Simulation summary

crystal & symmetry & functional & result \\
\hline
In$_2$GaI$_8$ & C2/m & HSE06 & sizes of the largest moments within atomic spheres (Ga) 0.30 μB \\
Li$_2$YPaSe$_4$ & P2/m & r²SCAN & nearest neighbours (Li–Se) 2.79 Å; nearest neighbours (Y–Se) 2.87 Å; nearest neighbours (Pa–Se) 2.91 Å \\